Relaxed structures from a DFT study of CH2 adsorbed on Si-terminated NiSi2(111) precovered with 15.6 Si per nm²

They can include metastable forms and reference structures, such as a clean host or a free molecule. Learned potentials proposed many of the starting structures, and made any amorphous part.

A slab (CH2Ni36Si90), relaxed in rev-vdW-DF2 with the first 54 atoms held:
129
Lattice="11.5344 0 0 -5.7672 9.9891 0 0 0 30" pbc="T T F"
Si 0 2.22 6
Si 3.845 2.22 6
Si 7.69 2.22 6
Si -1.922 5.55 6
Si 1.922 5.55 6
Si 5.767 5.55 6
Si -3.845 8.879 6
Si 0 8.879 6
Si 3.845 8.879 6
Ni 1.922 1.11 6.785
Ni 5.767 1.11 6.785
Ni 9.612 1.11 6.785
Ni 0 4.44 6.785
Ni 3.845 4.44 6.785
Ni 7.69 4.44 6.785
Ni -1.922 7.769 6.785
Ni 1.922 7.769 6.785
Ni 5.767 7.769 6.785
Si 0 0 7.57
Si 3.845 0 7.57
Si 7.69 0 7.57
Si -1.922 3.33 7.57
Si 1.922 3.33 7.57
Si 5.767 3.33 7.57
Si -3.845 6.659 7.57
Si 0 6.659 7.57
Si 3.845 6.659 7.57
Si 1.922 1.11 9.139
Si 5.767 1.11 9.139
Si 9.612 1.11 9.139
Si 0 4.44 9.139
Si 3.845 4.44 9.139
Si 7.69 4.44 9.139
Si -1.922 7.769 9.139
Si 1.922 7.769 9.139
Si 5.767 7.769 9.139
Ni 0 0 9.924
Ni 3.845 0 9.924
Ni 7.69 0 9.924
Ni -1.922 3.33 9.924
Ni 1.922 3.33 9.924
Ni 5.767 3.33 9.924
Ni -3.845 6.659 9.924
Ni 0 6.659 9.924
Ni 3.845 6.659 9.924
Si 0 2.22 10.709
Si 3.845 2.22 10.709
Si 7.69 2.22 10.709
Si -1.922 5.55 10.709
Si 1.922 5.55 10.709
Si 5.767 5.55 10.709
Si -3.845 8.879 10.709
Si 0 8.879 10.709
Si 3.845 8.879 10.709
Si -1.895 3.314 12.286
Si 1.946 3.298 12.264
Si 5.794 3.315 12.287
Si -3.819 6.644 12.287
Si 0.014 6.639 12.277
Si 3.879 6.64 12.277
Si -5.728 9.984 12.264
Si -1.915 9.985 12.265
Si 1.947 9.987 12.277
Ni 1.948 5.498 13.048
Ni -0.007 8.883 13.044
Ni 3.902 8.883 13.048
Ni 0.036 2.199 13.067
Ni 3.86 2.206 13.067
Ni 7.722 2.206 13.092
Ni -1.895 5.528 13.092
Ni 5.791 5.536 13.087
Ni -3.825 8.873 13.067
Si 1.947 7.755 13.657
Si 1.952 1.093 13.897
Si 5.781 1.11 13.859
Si 9.658 1.106 13.878
Si 0.026 4.402 13.878
Si 3.878 4.412 13.879
Si 7.712 4.427 13.904
Si -1.916 7.757 13.859
Si 5.808 7.755 13.879
Si 0.052 2.189 15.431
Si 3.874 2.2 15.426
Si 1.964 5.493 15.396
Si -3.814 8.864 15.426
Si -0.01 8.885 15.383
Si 3.915 8.871 15.396
Si 7.742 2.189 15.454
Si -1.87 5.519 15.454
Si 5.797 5.532 15.461
Ni 1.942 7.758 15.878
Ni 5.794 1.11 16.227
Ni -1.91 7.746 16.227
Ni 1.969 1.084 16.278
Ni 9.677 1.092 16.258
Ni 0.048 4.392 16.258
Ni 3.888 4.412 16.253
Ni 7.729 4.417 16.27
Ni 5.812 7.746 16.254
Si 0.139 6.693 16.774
Si 1.963 9.852 16.775
Si 3.728 6.726 16.864
Si -1.875 3.302 17.024
Si 1.974 3.311 17.023
Si 5.815 3.303 17.02
Si -3.798 6.631 17.02
Si -5.725 9.954 17.023
Si -1.862 9.954 17.007
Si 1.985 1.074 18.688
Si 5.807 1.101 18.662
Si 9.704 1.066 18.705
Si 3.974 4.28 18.668
Si 0.083 4.38 18.705
Si 7.769 4.393 18.699
Si -1.894 7.737 18.662
Si 5.971 7.736 18.67
Si 0.204 6.736 19.125
Si 1.956 9.774 19.126
Si 4.003 6.568 19.211
Si -1.86 9.952 19.61
Si 5.869 3.247 19.688
Si -1.822 3.27 19.661
Si 2.019 3.265 19.655
Si -3.721 6.611 19.689
Si -5.663 9.938 19.654
Si 1.512 8.006 20.644
C 3.185 7.038 20.829
H 2.985 6.123 21.411
H 3.877 7.668 21.412

A slab (CH2Ni36Si90), relaxed in rev-vdW-DF2 with the first 54 atoms held:
129
Lattice="11.5344 0 0 -5.7672 9.9891 0 0 0 30" pbc="T T F"
Si 0 2.22 6
Si 3.845 2.22 6
Si 7.69 2.22 6
Si -1.922 5.55 6
Si 1.922 5.55 6
Si 5.767 5.55 6
Si -3.845 8.879 6
Si 0 8.879 6
Si 3.845 8.879 6
Ni 1.922 1.11 6.785
Ni 5.767 1.11 6.785
Ni 9.612 1.11 6.785
Ni 0 4.44 6.785
Ni 3.845 4.44 6.785
Ni 7.69 4.44 6.785
Ni -1.922 7.769 6.785
Ni 1.922 7.769 6.785
Ni 5.767 7.769 6.785
Si 0 0 7.57
Si 3.845 0 7.57
Si 7.69 0 7.57
Si -1.922 3.33 7.57
Si 1.922 3.33 7.57
Si 5.767 3.33 7.57
Si -3.845 6.659 7.57
Si 0 6.659 7.57
Si 3.845 6.659 7.57
Si 1.922 1.11 9.139
Si 5.767 1.11 9.139
Si 9.612 1.11 9.139
Si 0 4.44 9.139
Si 3.845 4.44 9.139
Si 7.69 4.44 9.139
Si -1.922 7.769 9.139
Si 1.922 7.769 9.139
Si 5.767 7.769 9.139
Ni 0 0 9.924
Ni 3.845 0 9.924
Ni 7.69 0 9.924
Ni -1.922 3.33 9.924
Ni 1.922 3.33 9.924
Ni 5.767 3.33 9.924
Ni -3.845 6.659 9.924
Ni 0 6.659 9.924
Ni 3.845 6.659 9.924
Si 0 2.22 10.709
Si 3.845 2.22 10.709
Si 7.69 2.22 10.709
Si -1.922 5.55 10.709
Si 1.922 5.55 10.709
Si 5.767 5.55 10.709
Si -3.845 8.879 10.709
Si 0 8.879 10.709
Si 3.845 8.879 10.709
Si -1.902 3.307 12.286
Si 1.946 3.313 12.283
Si 5.789 3.301 12.265
Si -3.81 6.641 12.283
Si 0.023 6.639 12.284
Si 3.863 6.639 12.278
Si -5.736 9.982 12.281
Si -1.872 9.986 12.276
Si 1.939 9.97 12.263
Ni 5.793 5.503 13.044
Ni -3.783 8.882 13.047
Ni 3.852 8.877 13.046
Ni 0.023 2.202 13.091
Ni 3.876 2.212 13.08
Ni 7.7 2.189 13.051
Ni -1.901 5.524 13.092
Ni 1.946 5.531 13.069
Ni 0.038 8.857 13.081
Si 5.794 7.752 13.686
Si 1.96 1.108 13.875
Si 5.787 1.085 13.886
Si 9.618 1.096 13.86
Si 0.035 4.425 13.899
Si 3.865 4.429 13.89
Si 7.708 4.396 13.86
Si -1.877 7.75 13.869
Si 1.957 7.74 13.889
Si 0.019 2.183 15.448
Si 3.884 2.219 15.437
Si 7.698 2.168 15.403
Si -1.898 5.506 15.45
Si 1.97 5.526 15.443
Si 5.808 5.529 15.402
Si 0.064 8.835 15.436
Si 3.896 8.843 15.404
Si -3.741 8.895 15.397
Ni 5.876 7.775 15.91
Ni 9.62 1.094 16.212
Ni 7.729 4.366 16.21
Ni -1.845 7.737 16.244
Ni 1.979 1.125 16.255
Ni 5.794 1.067 16.255
Ni 0.049 4.412 16.273
Ni 3.91 4.476 16.261
Ni 2.03 7.722 16.263
Si 7.669 6.657 16.818
Si 5.807 9.886 16.823
Si -1.891 3.291 16.993
Si 1.964 3.314 17.027
Si 5.8 3.29 16.981
Si 0.043 6.625 17.014
Si -1.909 9.945 17.014
Si 1.955 9.952 16.982
Si 4.08 6.742 17.09
Si 9.407 1.021 18.649
Si 7.547 4.246 18.646
Si 3.708 4.273 18.576
Si 1.741 7.653 18.589
Si 1.766 1.001 18.694
Si 5.618 0.97 18.668
Si -0.151 4.322 18.689
Si -2.081 7.654 18.672
Si 7.386 6.543 19.19
Si 5.555 9.716 19.19
Si 5.135 7.36 19.254
Si 5.593 3.173 19.604
Si 9.445 3.19 19.649
Si 1.751 9.835 19.614
Si -2.087 9.86 19.622
Si 1.76 3.215 19.694
Si -0.179 6.537 19.661
Si 2.655 5.912 19.933
C 4.144 6.761 20.783
H 4.722 6.05 21.393
H 3.82 7.603 21.415

A slab (CH2Ni36Si90), relaxed in rev-vdW-DF2 with the first 54 atoms held:
129
Lattice="11.5344 0 0 -5.7672 9.9891 0 0 0 30" pbc="T T F"
Si 0 2.22 6
Si 3.845 2.22 6
Si 7.69 2.22 6
Si -1.922 5.55 6
Si 1.922 5.55 6
Si 5.767 5.55 6
Si -3.845 8.879 6
Si 0 8.879 6
Si 3.845 8.879 6
Ni 1.922 1.11 6.785
Ni 5.767 1.11 6.785
Ni 9.612 1.11 6.785
Ni 0 4.44 6.785
Ni 3.845 4.44 6.785
Ni 7.69 4.44 6.785
Ni -1.922 7.769 6.785
Ni 1.922 7.769 6.785
Ni 5.767 7.769 6.785
Si 0 0 7.57
Si 3.845 0 7.57
Si 7.69 0 7.57
Si -1.922 3.33 7.57
Si 1.922 3.33 7.57
Si 5.767 3.33 7.57
Si -3.845 6.659 7.57
Si 0 6.659 7.57
Si 3.845 6.659 7.57
Si 1.922 1.11 9.139
Si 5.767 1.11 9.139
Si 9.612 1.11 9.139
Si 0 4.44 9.139
Si 3.845 4.44 9.139
Si 7.69 4.44 9.139
Si -1.922 7.769 9.139
Si 1.922 7.769 9.139
Si 5.767 7.769 9.139
Ni 0 0 9.924
Ni 3.845 0 9.924
Ni 7.69 0 9.924
Ni -1.922 3.33 9.924
Ni 1.922 3.33 9.924
Ni 5.767 3.33 9.924
Ni -3.845 6.659 9.924
Ni 0 6.659 9.924
Ni 3.845 6.659 9.924
Si 0 2.22 10.709
Si 3.845 2.22 10.709
Si 7.69 2.22 10.709
Si -1.922 5.55 10.709
Si 1.922 5.55 10.709
Si 5.767 5.55 10.709
Si -3.845 8.879 10.709
Si 0 8.879 10.709
Si 3.845 8.879 10.709
Si -1.901 3.315 12.281
Si 1.955 3.312 12.279
Si 5.793 3.316 12.281
Si -3.816 6.647 12.275
Si 3.868 6.648 12.274
Si 0.027 6.659 12.265
Si -5.743 9.978 12.273
Si -1.895 9.979 12.28
Si 1.944 9.984 12.281
Ni -1.882 5.542 13.04
Ni 1.935 5.539 13.039
Ni 0.026 2.209 13.068
Ni 3.883 2.203 13.1
Ni 7.706 2.211 13.108
Ni 5.794 5.543 13.066
Ni -3.824 8.867 13.064
Ni 0.024 8.874 13.081
Ni 3.871 8.87 13.064
Si 3.859 4.441 13.836
Si 7.73 4.446 13.843
Si 1.95 7.755 13.848
Si 1.945 1.095 13.866
Si 5.796 1.086 13.92
Si 9.641 1.098 13.869
Si 0.028 4.429 13.858
Si -1.898 7.756 13.851
Si 5.791 7.76 13.87
Si 0.039 2.196 15.419
Si -1.862 5.53 15.379
Si 1.948 5.533 15.376
Si 5.808 5.532 15.414
Si -3.805 8.866 15.409
Si 0.041 8.859 15.44
Si 3.887 8.872 15.409
Si 3.894 2.19 15.458
Si 7.718 2.192 15.464
Ni 1.964 1.077 16.233
Ni 9.649 1.085 16.234
Ni 0.048 4.408 16.225
Ni 3.852 4.445 16.175
Ni 7.772 4.449 16.185
Ni -1.889 7.721 16.205
Ni 1.981 7.729 16.196
Ni 5.811 7.748 16.242
Ni 5.808 1.028 16.38
Si 5.811 3.27 16.808
Si 0.049 6.629 16.944
Si -1.876 3.316 16.963
Si 1.968 3.312 16.963
Si -3.804 6.659 16.968
Si 3.889 6.655 16.97
Si -1.906 9.938 17.004
Si 1.989 9.94 17.011
Si -5.731 9.977 16.988
Si 1.951 1.206 18.639
Si 9.595 1.198 18.643
Si 0.007 4.517 18.638
Si 3.672 4.757 18.632
Si 7.872 4.757 18.634
Si -1.915 7.806 18.58
Si 1.954 7.801 18.571
Si 5.774 7.89 18.653
Si 5.797 0.93 18.901
Si 5.772 3.877 19.06
Si 0.016 0.135 19.606
Si -1.908 3.437 19.609
Si 1.93 3.438 19.619
Si 0.026 6.749 19.572
Si -1.991 9.921 19.614
Si 2.034 9.896 19.625
Si -3.796 6.882 19.696
Si 3.825 6.877 19.693
C 5.805 2.403 20.159
H 4.92 2.334 20.807
H 6.718 2.361 20.772

A slab (CH2Ni36Si90), relaxed in rev-vdW-DF2 with the first 54 atoms held:
129
Lattice="11.5344 0 0 -5.7672 9.9891 0 0 0 30" pbc="T T F"
Si 0 2.22 6
Si 3.845 2.22 6
Si 7.69 2.22 6
Si -1.922 5.55 6
Si 1.922 5.55 6
Si 5.767 5.55 6
Si -3.845 8.879 6
Si 0 8.879 6
Si 3.845 8.879 6
Ni 1.922 1.11 6.785
Ni 5.767 1.11 6.785
Ni 9.612 1.11 6.785
Ni 0 4.44 6.785
Ni 3.845 4.44 6.785
Ni 7.69 4.44 6.785
Ni -1.922 7.769 6.785
Ni 1.922 7.769 6.785
Ni 5.767 7.769 6.785
Si 0 0 7.57
Si 3.845 0 7.57
Si 7.69 0 7.57
Si -1.922 3.33 7.57
Si 1.922 3.33 7.57
Si 5.767 3.33 7.57
Si -3.845 6.659 7.57
Si 0 6.659 7.57
Si 3.845 6.659 7.57
Si 1.922 1.11 9.139
Si 5.767 1.11 9.139
Si 9.612 1.11 9.139
Si 0 4.44 9.139
Si 3.845 4.44 9.139
Si 7.69 4.44 9.139
Si -1.922 7.769 9.139
Si 1.922 7.769 9.139
Si 5.767 7.769 9.139
Ni 0 0 9.924
Ni 3.845 0 9.924
Ni 7.69 0 9.924
Ni -1.922 3.33 9.924
Ni 1.922 3.33 9.924
Ni 5.767 3.33 9.924
Ni -3.845 6.659 9.924
Ni 0 6.659 9.924
Ni 3.845 6.659 9.924
Si 0 2.22 10.709
Si 3.845 2.22 10.709
Si 7.69 2.22 10.709
Si -1.922 5.55 10.709
Si 1.922 5.55 10.709
Si 5.767 5.55 10.709
Si -3.845 8.879 10.709
Si 0 8.879 10.709
Si 3.845 8.879 10.709
Si -1.898 3.317 12.278
Si 1.946 3.326 12.281
Si 5.803 3.309 12.258
Si -3.807 6.613 12.282
Si 0.029 6.642 12.293
Si 3.86 6.641 12.281
Si -5.743 9.975 12.284
Si -1.864 9.979 12.282
Si 1.945 9.974 12.278
Ni -3.783 8.843 13
Ni 0.011 2.215 13.072
Ni 3.897 2.23 13.052
Ni 7.714 2.206 13.053
Ni -1.885 5.519 13.106
Ni 1.947 5.535 13.08
Ni 5.785 5.499 13.052
Ni 0.044 8.862 13.106
Ni 3.854 8.872 13.072
Si 1.964 1.091 13.702
Si 5.804 7.743 13.702
Si 9.625 1.102 13.85
Si 5.803 1.104 13.87
Si 0.046 4.422 13.926
Si 3.861 4.431 13.91
Si 7.713 4.411 13.87
Si -1.873 7.741 13.865
Si 1.96 7.739 13.925
Si -3.74 8.819 15.35
Si 0.056 2.179 15.44
Si 3.892 2.22 15.412
Si 7.729 2.197 15.413
Si 5.791 5.509 15.412
Si 3.908 8.851 15.44
Si -1.865 5.501 15.48
Si 1.97 5.522 15.473
Si 0.071 8.854 15.479
Ni 2.002 1.035 15.934
Ni 5.872 7.738 15.933
Ni 5.823 1.103 16.221
Ni 9.639 1.095 16.186
Ni 7.724 4.395 16.221
Ni -1.842 7.723 16.238
Ni 0.086 4.38 16.32
Ni 3.873 4.424 16.297
Ni 2.018 7.725 16.319
Si -5.648 9.92 16.776
Si 3.835 0.006 16.89
Si 7.679 6.665 16.89
Si 1.948 3.106 17.027
Si -1.879 3.293 16.974
Si 5.81 3.305 16.994
Si 0.052 6.63 17.033
Si 4.051 6.75 17.029
Si 1.976 9.97 16.973
Si 5.675 1.193 18.645
Si 9.45 1.201 18.632
Si 3.751 4.489 18.592
Si 7.57 4.473 18.646
Si -2.226 7.943 18.646
Si -0.115 4.63 18.724
Si 1.698 7.771 18.722
Si 11.45 0.048 19.123
Si 1.726 1.715 19.116
Si 5.147 7.634 19.12
Si 3.614 0.248 19.338
Si 7.361 6.73 19.338
Si 7.563 0.05 19.555
Si 5.652 3.393 19.611
Si 9.505 3.411 19.556
Si -0.348 6.858 19.609
Si 3.256 6.406 19.949
Si 1.847 3.964 19.956
C 2.38 5.289 21.266
H 1.554 5.768 21.813
H 3.11 4.871 21.977

A slab (CH2Ni36Si90), relaxed in rev-vdW-DF2 with the first 54 atoms held:
129
Lattice="11.5344 0 0 -5.7672 9.9891 0 0 0 30" pbc="T T F"
Si 0 2.22 6
Si 3.845 2.22 6
Si 7.69 2.22 6
Si -1.922 5.55 6
Si 1.922 5.55 6
Si 5.767 5.55 6
Si -3.845 8.879 6
Si 0 8.879 6
Si 3.845 8.879 6
Ni 1.922 1.11 6.785
Ni 5.767 1.11 6.785
Ni 9.612 1.11 6.785
Ni 0 4.44 6.785
Ni 3.845 4.44 6.785
Ni 7.69 4.44 6.785
Ni -1.922 7.769 6.785
Ni 1.922 7.769 6.785
Ni 5.767 7.769 6.785
Si 0 0 7.57
Si 3.845 0 7.57
Si 7.69 0 7.57
Si -1.922 3.33 7.57
Si 1.922 3.33 7.57
Si 5.767 3.33 7.57
Si -3.845 6.659 7.57
Si 0 6.659 7.57
Si 3.845 6.659 7.57
Si 1.922 1.11 9.139
Si 5.767 1.11 9.139
Si 9.612 1.11 9.139
Si 0 4.44 9.139
Si 3.845 4.44 9.139
Si 7.69 4.44 9.139
Si -1.922 7.769 9.139
Si 1.922 7.769 9.139
Si 5.767 7.769 9.139
Ni 0 0 9.924
Ni 3.845 0 9.924
Ni 7.69 0 9.924
Ni -1.922 3.33 9.924
Ni 1.922 3.33 9.924
Ni 5.767 3.33 9.924
Ni -3.845 6.659 9.924
Ni 0 6.659 9.924
Ni 3.845 6.659 9.924
Si 0 2.22 10.709
Si 3.845 2.22 10.709
Si 7.69 2.22 10.709
Si -1.922 5.55 10.709
Si 1.922 5.55 10.709
Si 5.767 5.55 10.709
Si -3.845 8.879 10.709
Si 0 8.879 10.709
Si 3.845 8.879 10.709
Si -1.92 3.329 12.273
Si 1.941 3.327 12.283
Si 5.806 3.316 12.263
Si -3.813 6.633 12.263
Si 0.027 6.647 12.282
Si 3.878 6.641 12.286
Si -5.755 9.974 12.283
Si -1.894 9.973 12.278
Si 1.947 9.972 12.282
Ni -0.008 2.225 13.043
Ni 3.894 2.225 13.045
Ni -3.824 8.835 13.045
Ni 7.705 2.203 13.082
Ni -1.9 5.545 13.081
Ni 1.955 5.538 13.09
Ni 5.814 5.523 13.054
Ni 0.022 8.867 13.068
Ni 3.871 8.857 13.09
Si 1.946 1.097 13.682
Si 5.788 1.087 13.89
Si 9.621 1.094 13.867
Si 0.018 4.44 13.866
Si 3.895 4.432 13.863
Si 7.728 4.418 13.887
Si 5.8 7.73 13.863
Si -1.892 7.763 13.89
Si 1.938 7.761 13.899
Si -0.031 2.238 15.393
Si 3.873 2.195 15.402
Si 7.703 2.182 15.436
Si 5.845 5.505 15.405
Si -1.883 5.558 15.436
Si -3.808 8.868 15.402
Si 0.029 8.863 15.442
Si 1.985 5.522 15.45
Si 3.901 8.839 15.451
Ni 1.895 1.126 15.904
Ni 9.61 1.077 16.247
Ni 3.93 4.433 16.218
Ni 0.028 4.459 16.247
Ni 5.817 7.7 16.218
Ni 5.738 1.071 16.265
Ni 7.757 4.402 16.261
Ni 1.958 7.75 16.277
Ni -1.902 7.815 16.266
Si 0.104 0.008 16.808
Si 1.968 3.237 16.808
Si -1.849 3.288 17.014
Si 5.825 3.301 16.985
Si -3.79 6.625 16.986
Si 3.897 6.63 16.996
Si 0.039 6.651 17.02
Si 1.95 9.96 17.019
Si 3.683 0.094 17.096
Si 5.993 1.028 18.587
Si -1.738 7.615 18.589
Si 9.798 1.009 18.686
Si 0.18 4.329 18.686
Si 7.878 4.332 18.669
Si 4.091 4.376 18.656
Si 5.946 7.589 18.656
Si 2.1 7.667 18.695
Si 2.181 3.073 19.172
Si -5.415 9.894 19.172
Si 2.604 0.717 19.267
Si -1.727 3.216 19.63
Si 5.988 3.21 19.622
Si -3.63 6.528 19.624
Si 0.193 6.539 19.677
Si 4.048 6.543 19.665
Si 2.121 9.882 19.677
Si -0.685 9.276 19.926
C 3.607 0.139 20.797
H 3.936 0.988 21.417
H -2.73 9.42 21.417

A slab (CH2Ni36Si90), relaxed in rev-vdW-DF2 with the first 54 atoms held:
129
Lattice="11.5344 0 0 -5.7672 9.9891 0 0 0 30" pbc="T T F"
Si 0 2.22 6
Si 3.845 2.22 6
Si 7.69 2.22 6
Si -1.922 5.55 6
Si 1.922 5.55 6
Si 5.767 5.55 6
Si -3.845 8.879 6
Si 0 8.879 6
Si 3.845 8.879 6
Ni 1.922 1.11 6.785
Ni 5.767 1.11 6.785
Ni 9.612 1.11 6.785
Ni 0 4.44 6.785
Ni 3.845 4.44 6.785
Ni 7.69 4.44 6.785
Ni -1.922 7.769 6.785
Ni 1.922 7.769 6.785
Ni 5.767 7.769 6.785
Si 0 0 7.57
Si 3.845 0 7.57
Si 7.69 0 7.57
Si -1.922 3.33 7.57
Si 1.922 3.33 7.57
Si 5.767 3.33 7.57
Si -3.845 6.659 7.57
Si 0 6.659 7.57
Si 3.845 6.659 7.57
Si 1.922 1.11 9.139
Si 5.767 1.11 9.139
Si 9.612 1.11 9.139
Si 0 4.44 9.139
Si 3.845 4.44 9.139
Si 7.69 4.44 9.139
Si -1.922 7.769 9.139
Si 1.922 7.769 9.139
Si 5.767 7.769 9.139
Ni 0 0 9.924
Ni 3.845 0 9.924
Ni 7.69 0 9.924
Ni -1.922 3.33 9.924
Ni 1.922 3.33 9.924
Ni 5.767 3.33 9.924
Ni -3.845 6.659 9.924
Ni 0 6.659 9.924
Ni 3.845 6.659 9.924
Si 0 2.22 10.709
Si 3.845 2.22 10.709
Si 7.69 2.22 10.709
Si -1.922 5.55 10.709
Si 1.922 5.55 10.709
Si 5.767 5.55 10.709
Si -3.845 8.879 10.709
Si 0 8.879 10.709
Si 3.845 8.879 10.709
Si 1.955 3.321 12.287
Si 5.81 3.321 12.277
Si 9.614 3.321 12.278
Si -3.818 6.644 12.256
Si 0.035 6.659 12.28
Si 3.883 6.651 12.277
Si 5.784 9.947 12.279
Si -1.883 9.978 12.284
Si 1.952 9.975 12.288
Ni -0.003 2.185 13.002
Ni 3.902 2.225 13.075
Ni 7.709 2.204 13.107
Ni 5.81 5.544 13.053
Ni -1.913 5.563 13.055
Ni 1.974 5.554 13.076
Ni -3.805 8.836 13.054
Ni 0.035 8.872 13.081
Ni 3.868 8.852 13.106
Si 1.946 1.091 13.702
Si 0.019 4.423 13.694
Si 5.797 1.086 13.937
Si 9.627 1.084 13.877
Si 3.902 4.446 13.861
Si 7.719 4.438 13.873
Si 5.807 7.749 13.882
Si -1.873 7.768 13.905
Si 1.942 7.762 13.941
Si -0.011 2.163 15.347
Si 3.888 2.207 15.442
Si 1.977 5.524 15.445
Si 5.837 5.541 15.406
Si -1.862 5.56 15.408
Si -3.768 8.852 15.409
Si 7.72 2.206 15.477
Si 3.891 8.839 15.479
Si 0.064 8.869 15.474
Ni 1.923 1.091 15.939
Ni 0.033 4.372 15.928
Ni 3.94 4.443 16.209
Ni 7.751 4.441 16.234
Ni 5.845 7.736 16.245
Ni 5.781 1.084 16.35
Ni 9.626 1.063 16.26
Ni -1.832 7.769 16.3
Ni 1.956 7.715 16.356
Si 1.916 3.276 16.763
Si 0.118 0.02 16.902
Si -1.796 3.344 16.889
Si 3.742 0.11 17.034
Si 5.831 3.329 16.988
Si 0.081 6.443 17.02
Si -3.77 6.649 16.984
Si 3.922 6.638 16.998
Si 1.97 9.967 17.066
Si -1.769 7.854 18.595
Si 9.935 1.286 18.652
Si 7.828 4.548 18.652
Si 4.083 4.578 18.658
Si 5.935 7.825 18.658
Si 6.054 1.142 18.75
Si 2.112 7.992 18.754
Si 2.584 0.993 19.145
Si 2.086 3.422 19.109
Si 0.229 5.065 19.131
Si -1.641 3.593 19.34
Si 0.374 0.101 19.364
Si 5.966 3.418 19.618
Si -3.667 6.755 19.62
Si 4.031 6.782 19.642
Si 8.095 0.229 19.695
Si 0.146 7.324 19.963
Si -1.275 9.77 19.981
C -0.395 8.633 21.283
H 0.429 9.107 21.836
H -1.127 8.208 21.988
